| Formula | Symmetry | Case | Functional | Remark | Result |
|---|---|---|---|---|---|
| amorphous InGaZnO4 | - | O atom (neighbours Ga at 1.91 Å (which has 4 O), Ga at 1.98 Å (4 O), Zn at 2.15 Å (4 O), In at 2.20 Å (5 O); 3.62 Å from the defect) at an O vacancy holding one H (charge +1; as H on metal; the missing O was bonded to 1 In, 1 Ga and 2 Zn; nearest metals Ga at 1.9 Å, Zn at 2.3 Å, Zn at 2.4 Å, In at 2.5 Å and Zn at 3.2 Å) | LAK ΔSCF on r2SCAN geometries | not checked against measurements; a learned potential made the glass; without the cell's charged background, about 0.2 eV higher per unit of positive charge | O 1s XPS binding energy shift vs. the mean over O atoms in the defect-free film 1.00 eV |
| AlH2(N(CH3)2)* → AlH(N(CH3)2)* + H* on Al-terminated RuAl(100) | - | - | optB88-vdW//rev-vdW-DF2 | the same calculation in rev-vdW-DF2 missed its lab check | forward barrier E_a,fwd, referenced to the adsorbed reactant 0.88 eV; transition-state energy relative to the gas-phase reactant -1.83 eV |
| wurtzite ZnO containing 16.7 at.% magnesium relative to total cations | - | (0001) monodomain film, in-plane biaxial strain +3%, a single quasi-random Zn40Mg8O48 configuration | PBEsol | not checked against measurements | stiffness tensor element c11 189 GPa; stiffness tensor element c12 104 GPa; stiffness tensor element c13 98 GPa; stiffness tensor element c33 140 GPa; stiffness tensor element c44 45 GPa |
| otherwise H-saturated Si(001)(2×1) | - | reaction Ge2H6(g) → GeH3* + GeH3* (dissociative adsorption; GeH3 goes to the Si atom and GeH3 to the As atom) at the two atoms of one dimer (bare Si and bare As), slab model with a 2.36 nm² lateral cell | transition-state theory on rev-vdW-DF2//r2SCAN+rVV10 | r2SCAN+rVV10 missed its lab check on barriers | lg(k/s⁻¹), adsorbed state → TS, at 800 °C 10.3; lg(k/s⁻¹), adsorbed state → TS, at 1000 °C 10.6 |
| HfSiO4 | I41/amd | interstitial P, in the lowest form on its migration path | PBEsol | not checked against measurements | relaxation volume in charge state -1 with the Fermi level at the valence band maximum 14.1 Å3; relaxation volume (charge state -1, electron reservoir at the CBM) 10.4 Å3 |
| gaseous BH2OH | - | at 10 Pa with 100 Pa N2 as the bath gas | unimolecular rate theory on r2SCAN-D4//PBE0-D3(BJ) | the same calculation in ωB97M-V missed its lab check on main-group rates | log10 of the total unimolecular decomposition rate constant in s⁻¹ at 100 °C, one-step channels -18.7; log10 of the total unimolecular decomposition rate constant in s⁻¹ at 200 °C, one-step channels -12.3; log10 of the total unimolecular decomposition rate constant in s⁻¹ at 300 °C, one-step channels -8.2; log10 of the total unimolecular decomposition rate constant in s⁻¹ at 400 °C, one-step channels -5.3; T at which k_uni,tot = 0.01 s⁻¹ (one-step decomposition) 575 °C |
| polar orthorhombic (Pca21) ZrO2 with Sr on 3.12% of the cation sites and compensating vacancies on 1.56% of the O sites | - | (001) film, -1% biaxial strain, one Zr31SrO63 SQS, lowest-barrier unconstrained switching path found, 32 f.u. | r²SCAN | not checked against measurements | ΔE_sw (switching barrier) 28.4 meV per formula unit |
| the gas-phase reaction SiF3(NHiPr) → SiF3(NH2) + propene | - | - | ωB97M(2)//PBE0-D3(BJ) | not checked against measurements | ΔH_rxn at 298 K 69.3 kJ mol⁻¹ |
| cubic tantalum | Im-3m, cubic | free-standing 1.17 nm thick (110) film, slab of 5 atomic layers, ordered N adlayer (6.5 atoms/nm²) on the top surface, 300 K, transport along [1-1-1] | PBEsol + non-self-consistent spin-orbit coupling on rescaled r2SCAN geometries | not checked against measurements | G_ball/W (ΔE_F = -0.2 eV) 15.8 G₀/nm; G_ball/W (ΔE_F = -0.1 eV) 15.6 G₀/nm; G_ball/W (ΔE_F = +0.1 eV) 14.5 G₀/nm; G_ball/W (ΔE_F = +0.2 eV) 14.0 G₀/nm |
| dissociative electron attachment to gas-phase MoCl5(AsH3) producing MoCl5⁻ and AsH3 | - | - | PBE0-D3(BJ)//ωB97X-D3(BJ) | not checked against measurements | thermochemical threshold at 0 K -3.61 eV |
| β-Si3N4(0001) with 6.0 NH2/nm² and 6.0 NH/nm² | - | band of the symmetric C-H stretch of CH3 bonded to Si (3 modes per cell) at the reacting site after the step N-H* + SiMe3Cl → N-SiMe3* + HCl, computational cell 1.5 nm² in area | PBEsol | the product may have lower forms | average interatomic distance in the bonds that stretch 1.104 angstrom |
| boron- and yttrium-codoped wurtzite AlN, with 12.5% and 12.5% of cation sites occupied, respectively | - | fully relaxed, single Al36B6Y6N48 SQS | r2SCAN+rVV10 | - | ε_11^S (static, ⊥ c) 9.88; ε_∥(0) for E ∥ c at fixed strain 11.23 |
| amorphous In-Ga-Zn oxide (In:Ga:Zn = 3:1:1) | - | Ga atom (bonded to 4 O at 1.81 to 1.87 Å) (the higher in coupling of 2 such), defect-free, quenched sample 3 | r²SCAN | such values missed their lab check; a learned potential made the glass | ⁷¹Ga C_Q 12.7 MHz; electric-field-gradient (EFG) asymmetry η 0.68 |
| zincblende SiGe | - | complex of C substituting for Si and H at an interstitial site, ordered alloy, lowest-energy configuration for each charge state | DD-r2SCAN | not checked against measurements | lowest principal value of the force dipole tensor at defect charge q = 0 (positive when it dilates the crystal) -9.1 eV; middle principal value of the elastic dipole tensor P_ij at q = 0 (positive = expands the crystal) -9.1 eV; elastic dipole tensor, max. principal value (q = 0, > 0 for expansion) 6.2 eV |
| interstitial Na in amorphous TiSi | - | largest-void insertion with ionic relaxation, mean of the per-site values | PBEsol on r2SCAN geometries | the same calculation in r2SCAN missed its lab check; a learned potential made the glass; single hops understate the barrier to diffusion | migration barrier of the lowest-energy single hop, relative to its starting site 1.53 eV; dissolution energy at the saddle point of the lowest-barrier hop, relative to bulk Na 3.55 eV |
| wet-etch step in which HF(aq) with HCl(aq) cleaves the Si-Si bond of Si(SiH3)2(OH)-SiH3 (cluster model of Si) | - | reactants plus 3 explicit H2O, preformed etchant complex conc. 1 M, associative mechanism | PBE0-D3(BJ)/SMD//B3LYP-D4 | this method missed its lab check | overall free-energy barrier ΔG‡ (25 °C, largest climb from the reactants or any earlier minimum) 122.1 kJ mol⁻¹; log10 of the per-bond transition state theory rate in s⁻¹ at 25 °C with 1 M preformed etchant complex -8.6 |
| adlayer of atomic N on N-terminated ε-TaN(10-11) | - | slab area 1.12 × 10⁻¹⁴ cm² per cell | r2SCAN+rVV10//rev-vdW-DF2 | not checked against measurements | adlayer formation energy per adsorbate at 0.9/nm², with gas-phase N2 as the reference state -1.69 eV; adlayer formation energy per adsorbate at 3.6/nm², with gas-phase N2 as the reference state -1.64 eV; adlayer formation energy per adsorbate at 4.5/nm², with gas-phase N2 as the reference state -1.31 eV |
| bare Cu(111) | - | reaction OctSH → SH* + C8H17* (OctSH = 1-octanethiol), 1.48 nm² cell, gas at 10 Pa | transition-state theory on optB88-vdW//r2SCAN+rVV10 | r2SCAN+rVV10 missed its lab check on sticking probabilities; the product can fall back, so it assumes a further step that takes 1 s; with estimated vibrations | log10(r_net / s⁻¹) per site at 150 °C, competing reactions neglected -3.5; log10(r_net / s⁻¹) per site at 250 °C, competing reactions neglected -4.0; log10(r_net / s⁻¹) per site at 350 °C, competing reactions neglected -5.8; log10(r_net / s⁻¹) per site at 450 °C, competing reactions neglected -7.2 |
| WF5 → WF4 + F (gas phase) | - | - | PBE0-D3(BJ)//ωB97X-D3(BJ) | not checked against measurements | D_0 4.69 eV |
| clean Si(001)-2×1 with +3.0% in-plane biaxial strain | - | reaction SiHCl3(g) → SiHCl2* + Cl* (dissociative adsorption; the two halves go to the two atoms of one dimer) at whichever two nearby dimer atoms give the lowest path (bare Si and bare Si), slab model with a 2.51 nm² lateral cell | r2SCAN+rVV10 | - | d(Si–Si) at the TS (bond formed) 3.06 angstrom; d(Cl–Si) at the TS (bond formed) 2.39 angstrom; transition-state interatomic distance of the Si–Cl bond broken in the reaction 2.17 angstrom; lower bound on the imaginary vibrational wavenumber of the transition state 82 cm⁻¹ |
| OH-terminated amorphous Al2O3 (7.2 OH nm⁻²) | - | reaction O-[C3H9Si]* + Mo(NMe2)4 → O-Mo(NMe2)3* + [C3H9Si]NMe2 (Mo(NMe2)4 = tetrakis(dimethylamido)molybdenum) at a full inhibitor layer of (dimethylamino)trimethylsilane (bound by SiMe3(NMe2) + H* → SiC3H9* + C2H7N; 2.7 per nm²), 1.11 nm² of surface per supercell | optB88-vdW//r2SCAN+rVV10 | not checked against measurements; one patch of a glass that a learned potential made; the slab has a lower form | E_TS relative to the separated reactants 1.42 eV; activation barrier from the adsorbed state 2.36 eV; final-state energy with products adsorbed, relative to reactants at infinite separation 1.09 eV; overall energy change of reaction from isolated reactants to isolated products 0.31 eV |
| an isolated pair of neutral V and Ba atoms | - | lowest electronic state found, head-on collision, by centre-of-mass energy | scalar-relativistic MP2 | not checked against measurements; less sure, as one determinant describes the pair poorly | distance of closest approach r_0 at E = 1 eV 2.119 angstrom; distance of closest approach r_0 at E = 3 eV 1.887 angstrom; distance of closest approach r_0 at E = 10 eV 1.659 angstrom; distance of closest approach r_0 at E = 30 eV 1.409 angstrom; distance of closest approach r_0 at E = 300 eV 0.868 angstrom |
| 4H-silicon carbide | P63mc, hexagonal | complex of N substituting for C and F at an interstitial site, 4H polytype, charge +1, spin 1/2, on the quasi-cubic site of C, about Cs symmetry, nucleus: C with 4 Si at 1.88 to 1.92 Å, 3.12 Å from the atom with the most spin, mean of 2 alike | DD-PBE0 on HSE06 geometries | this charge is never the stable one | A_iso(¹³C) 3.25 MHz; anisotropic ¹³C HFC A_aniso (A∥ = A_iso + 2A_aniso) 1.62 MHz; net spin within the atom's Voronoi cell 0.012 electrons |
| monoclinic ZrO2 | P21/c | N on O's site, charge +2, spin 1/2, on the O site with 3 Zr at a mean 2.09 Å, about C1 symmetry, nucleus: Zr with 7 O at 2.07 to 2.30 Å, 3.13 Å from the atom with the most spin | r2SCAN on HSE06 geometries | the isotropic part lacks core polarization; in a test radical the isotropic part was over 25% off the all-electron value | axial hyperfine parameter b of ⁹¹Zr (defined by A∥ = a + 2b) -1.84 MHz |
| CH3C(CH3)NH_ads on molybdenum (111) | - | - | rev-vdW-DF2 | this method missed its lab check on binding energies | adsorption free energy in the harmonic approximation at 200 °C and 10 Pa -0.76 eV; adsorption free energy in the harmonic approximation at 300 °C and 10 Pa -0.48 eV; adsorption free energy in the harmonic approximation at 400 °C and 10 Pa -0.20 eV |
| zinc blende GaN with La on 33.3% of the cation sites | - | stress-free, one quasi-random Ga32La16N48 cell | HSE06 on r2SCAN+rVV10 geometries | not checked against measurements; sensitive to the k-mesh or electronic state | energy relative to the wurtzite-type (B4) structure 46.7 meV per formula unit |
| bixbyite indium oxide | - | Zn substituting for In, charge 0, spin 1/2, on the In site with 6 O at a mean 2.19 Å, about C2 symmetry, nucleus: O with 1 Zn at 2.10 Å and 3 In at 2.22 to 2.42 Å, with the most spin, mean of 2 alike | r2SCAN on HSE06 geometries | a lower, rearranged state exists; in a test radical the isotropic part was over 25% off the all-electron value | isotropic hyperfine parameter a for ¹⁷O -67.6 MHz; oxygen-17 anisotropic hyperfine constant b, defined by A∥ = a + 2b -60.6 MHz |
| O vacancy with added 2 H near the interface of orthorhombic Hf0.5Zr0.5O2(100) on amorphous SiO2 | - | within orthorhombic-phase Hf0.5Zr0.5O2 at a distance of 0.3 Å from interface 1 | r²SCAN | one site in one model; shallow levels aren't counted; the passivant doesn't stay bonded at the defect | thermodynamically stable charge state at E_F = E_VBM of orthorhombic Hf0.5Zr0.5O2 4 e; stable charge q for E_F at the CBM of orthorhombic Hf0.5Zr0.5O2 -2 e |
| product complex (PC) for the silylation Al(CH3)2Cl(g) + Si2H6(g) → Al(SiH3)(CH3)2(g) + SiH3Cl(g) | - | S = 0 | r2SCAN-D4//ωB97X-D3(BJ) | not checked against measurements | 298 K enthalpy referenced to the isolated reactants 58.1 kJ mol⁻¹ |
| the reaction (CH3)3CNH* → (CH3)3CN* + H* on Al-terminated Al3Ta(110) | - | - | harmonic transition-state theory on rev-vdW-DF2 | this method missed its lab check on barriers | log10 k_f(200 °C) in s⁻¹ 2.2; log10 k_f(300 °C) in s⁻¹ 4.2; log10 k_f(400 °C) in s⁻¹ 5.6; log10 of the reverse rate constant in s⁻¹ at 300 °C, per site at unit coverages 5.8 |
| NH substituting for Te in freestanding monolayer 2H-MoTe2 | - | - | HSE06 | not checked against measurements | formation energy when neutral (from N2 gas, H2 gas and solid Te) -0.01 eV |
| N on O's site in amorphous In-Ga-Zn oxide (In:Ga:Zn = 10:1:1) | - | at an O site originally bonded to Ga at 1.84 Å, In at 2.04 Å, In at 2.14 Å | HSE06 | a learned potential made the glass; not checked against measurements, and a related check on crystals missed; the RPA puts such levels lower in energy; one site in one model | (1+/1-) thermodynamic transition level below the conduction band edge 0.60 eV |